Compound	Case	Functional	Remark	Principal HFCC A(⁷⁵As), smallest in magnitude [MHz]	Arsenic-75 hyperfine tensor eigenvalue with the middle absolute value [MHz]	Largest-magnitude principal value of the ⁷⁵As hyperfine tensor [MHz]
gallium arsenide GaAs	Ga-on-As antisite defect (Ga<sub>As</sub>), charge +1, spin 3/2, about Td symmetry, nucleus: As with 4 Ga at 2.45 Å, 6.95 Å from the atom with the most spin, mean of 12 alike	HSE06	the ground state is unsure; the isotropic part lacks core polarization; in a test radical the isotropic part was over 25% off the all-electron value	-0.09	-0.10	1.17